Computed values

Within harmonic transition-state theory on rev-vdW-DF2, SiClF2* → SiClF* + F* on Co/Si-terminated CoSi(100) (remark: this method missed its lab check on barriers; no saddle was found on the path) is found to have a log10(kf/s⁻¹) at 200 °C of 7.0, a log10(kf/s⁻¹) at 300 °C of 8.2 and a log10(kf/s⁻¹) at 400 °C of 9.0.
Within RPBE//rev-vdW-DF2, cyclo[C(CH3)CH2CH2CH2CH] adsorbed on Sc/Si-terminated ScSi(010) (axes c < a < b) (remark: the same calculation in rev-vdW-DF2 missed its lab check; the program warned about an electronic state) is found to have an E_ads (negative if bound) of 0.15 eV and an E_f (vs. CH4(g), H2(g)) of 6.12 eV.
Within HSE06 (relaxed in HSE06), Cl on O's site in amorphous In-Zn oxide (In:Zn = 1:5) (at an O site originally bonded to Zn at 1.98 Å, Zn at 2.01 Å, In at 2.16 Å, In at 2.23 Å, Fermi level at the conduction band minimum, against ½Cl2 and ½O2) (remark: a learned potential made the glass; not checked against measurements; one site in one model) is found to have an energy of formation for charge state +1 of 1.30 eV.
low-density amorphous InGaZnO4 (5.53 g/cm³) with one O atom replaced by Cl (at an O site originally bonded to Ga at 1.85 Å, Zn at 1.93 Å, In at 2.14 Å) was studied in r²SCAN (remark: a learned potential made the glass; not checked against measurements; one site in one model; the ion has left its site, so it's more like an interstitial near a neutral vacancy; includes a lasting rearrangement of the glass), where its (+1/-1) defect level below the bottom of the conduction band equals -0.50 eV.
An In atom (neighbours O at 2.03, 2.12, 2.14, 2.21 and 2.24 Å; nearest metal Zn at 3.04 Å; 4.92 Å from the defect) at an O vacancy holding one H (charge 0; as H on metal; the missing O was bonded to 2 In and 2 Zn; nearest metals In at 2.0 Å, Zn at 2.1 Å, In at 2.2 Å, Zn at 2.3 Å and Zn at 3.0 Å) in a-InZnO (In:Zn = 1:1) was studied in LAK on r²SCAN geometries (remark: not checked against measurements; a learned potential made the glass; it may ionize in a larger cell; the isotropic part lacks core polarization; this form is never the stable one in HSE06), where its ¹¹⁵In Fermi contact hyperfine coupling equals 31.0 MHz, its ¹¹⁵In hyperfine coupling tensor principal component (smallest in magnitude) equals 20.0 MHz, its intermediate-magnitude principal value of the ¹¹⁵In hyperfine tensor equals 22.0 MHz and its ¹¹⁵In A-tensor principal value (largest by absolute value) equals 51.0 MHz.
Within RPBE//rev-vdW-DF2, Ni(CH2CHCH2)2* → Ni(CH2CHCH2)(CH2CHCH)* + H* on Al/Ni-terminated NiAl(110) is found to have a transition-state energy referenced to the vapor-phase reactant of 1.31 eV.
The reaction GaCl3(PMe3)* + 3 H* (on O) → Ga vacancy holding 3 H + GaCl3(PMe3)(g) at a top Ga atom (originally bonded to 3 O) on bare β-Ga2O3(010) (1.37 nm² cell) was studied in r²SCAN+rVV10 (remark: not checked against measurements; a state may be metastable; the surface is metastable, as it has a lower form), where its desorption energy (E_des) of the etch product equals 3.23 eV.
wurtzite AlN alloyed with Yb at 8.33% of the cation sites (stress-free, one quasi-random Al44Yb4N48 cell, uniform polarization reversal through the layered hexagonal structure) was studied in r²SCAN+rVV10 (remark: 4f levels left out), where its transition-state volume per cation equals 20.54 Å3, its c/a ratio at the saddle point equals 1.288 and its calculated band gap (at the transition state) equals 3.45 eV.
the reaction CCHCHCHC* + O* → CCHCCHC* + OH* on Ni(111) was studied in RPBE//rev-vdW-DF2 (remark: not checked against measurements), where its ΔE_rxn (species adsorbed separately) equals 1.29 eV.
Ca substituting for C (CaC) in β-SiC (with the pure elements as reservoirs) was studied in rev-vdW-DF2 with HSE06 band edges (remark: not converged with the cell's size; not checked against measurements), where its E_form (EF at midgap) equals 8.21 eV and its preferred defect charge q with the electron chemical potential at mid-gap equals 2 e.
Within r²SCAN on r²SCAN+rVV10 geometries, an O atom (bonded to C and Si, and to Hf of the surface; one of 2 alike) of intact adsorbed Si(nPr)(OMe)3 on hydroxylated m-HfO2(-111) with terminal and bridging OH coverages of 2.3 and 2.3 nm⁻² (coverage 0.76 per nm²) is found to have an atoms-in-molecules (AIM) charge on O in the ground state of -1.36 e, a Bader charge on O in the core-hole state, including the charge of the hole of -0.80 e and a change in adsorbate Bader electron population from the ground state to the core-hole state (overestimates electron transfer) of 0.18.
Within RPBE, the vacancy (VPt) in Pt (remark: the same calculation in PBEsol missed its lab check) is found to have a triply degenerate eigenvalue of the elastic dipole tensor (> 0 for dilatation of the crystal) of -9.9 eV.
An Al–vacancy defect pair (AlSi–VN) in beta-Si3N4 (charge +1, spin 1/2, on the N site with 3 Si at a mean 1.73 Å, about Cs symmetry, nucleus: Si with 3 N at 1.69 Å, with the most spin, mean of 2 alike) was studied in DD-PBE0 on HSE06 geometries (remark: this charge is never the stable one; the isotropic part lacks core polarization), where its ²⁹Si a_iso equals -143 MHz and its anisotropic ²⁹Si hyperfine constant b (A∥ = a + 2b) equals -19.4 MHz.
Within r²SCAN, an O atom (bonded to 2 In and 2 Zn; 3.61 Å from the defect) at an O vacancy (charge 0; the missing O was bonded to 1 In and 3 Zn; nearest metals Zn at 1.7 Å, In at 1.9 Å, Zn at 2.1 Å, Zn at 2.4 Å and Zn at 3.2 Å) in amorphous In-Zn oxide (In:Zn = 1:3) (remark: such values missed their lab check; a learned potential made the glass; it may ionize in a larger cell) is found to have a C_Q(¹⁷O) of -1.59 MHz and an asymmetry parameter of the nuclear quadrupole interaction of 0.56.
Within optB88-vdW on rev-vdW-DF2 geometries, an ordered monolayer of the thiol C8H18S (R-SH → RS* + H*, R = octyl, H* on a surface anion) on clean AlN(10-10) surface (remark: not checked against measurements; a small difference, which magnifies errors) is found to have a reaction energy per additional molecule as coverage goes from 2.59 to 3.24 nm⁻² (negative if favourable) of -4.1 eV and a reaction energy per additional molecule as coverage goes from 3.24 to 4.32 nm⁻² (negative if favourable) of -3.6 eV.
Se on O's site in α-Al2O3 [R-3c] (net spin 1 μB at charge +1 and 0 μB at charge 0) was studied in HSE (remark: one charge is never the lowest (negative U)), where its (+1/0) defect level above the top of the valence band equals 2.35 eV and its (+1/0) defect level below the bottom of the conduction band equals 5.77 eV.
Within CCSD(T)//ωB97X-D3(BJ), the Cl⁻ + MoBr4⁺ ion-pair channel of gas-phase MoClBr4 under electron impact (remark: not checked against measurements; some of this molecule's thresholds have a large triples correction) is found to have a thermochemical threshold at 0 K of 6.71 eV.
Within PW6B95-D3(BJ)//ωB97X-D3(BJ), the gas-phase protolysis MoF6 + N2H4 → Mo(NH2NH)F5 + HF (remark: the same calculation in ωB97M-V missed its lab check on transition metals' reaction enthalpies) is found to have a 298 K reaction enthalpy of -40.7 kJ/mol.
A Sb-vacancy complex (SbSi–VSi) in Si (charge 0, spin 1/2, about Cs symmetry, nucleus: Si with 4 Si at 2.36 Å, 3.83 Å from the atom with the most spin) was studied in PBEsol on HSE06 geometries (remark: the ground state is unsure), where its spin density integrated over the atom's Voronoi cell equals 0.036 electrons.
Within optB88-vdW on rev-vdW-DF2 geometries, an ordered monolayer of the phosphonic acid C4H11O3P (R-PO(OH)2 → RPO3H* + ½ H2, R = butyl) on bare Au(111) (3.92 molecules per nm², 2 per cell) (remark: this kind of calculation missed its lab check; such changes were mostly too negative; noisy by about 0.05 eV; without the herringbone reconstruction) is found to have a work-function modification Δϕ due to the coating of -1.04 eV.
A C atom (bonded to 3 H and Si; one of 2 alike) of intact adsorbed SiMe2(NMe2)2 on bare C54-TiSi2(001) (coverage 0.64 per nm²) was studied in PBEsol ΔSCF on r²SCAN+rVV10 geometries (remark: its lab check passed, but had no case like this; the thin slab distorts; the surface is metastable, as it has a lower form; the hole is probably overscreened in this small cell), where its BE(C 1s) relative to the Fermi edge with single-line experimental calibration equals 285.09 eV.
Within rev-vdW-DF2, SiFN(CH3)2* → N(CH3)2* + SiF* on Si-terminated Mo3Si(110) (remark: this method missed its lab check) is found to have a reaction barrier measured from the adsorbed reactant of 0.77 eV.
the pre-reaction adduct of MoF6 with the NHSiH2NHSiH2 ring en route to Mo(NHSiH2NHSiH2F)F5 in the gas phase (singlet; second reactant: a molecular model of a silazane ring of two Si; surface modeled: silicon nitride) was studied in ωB97X-D3(BJ), where its d(Si–F) for the bond formed by the reaction equals 2.86 Å and its Mayer bond order of the new Si–F bond made by the reaction equals 0.02.
P42/nmc tetragonal ZrO2, Ca on 3.12% of cation sites, compensating O vacancies on 1.56% of O sites (clamped to the polar phase's (001) plane at -2% biaxial strain, in its own lowest orientation, one quasi-random Zr31CaO63 cell) was studied in r²SCAN+rVV10 (remark: not checked against measurements), where its ε∞ (mean) equals 5.06.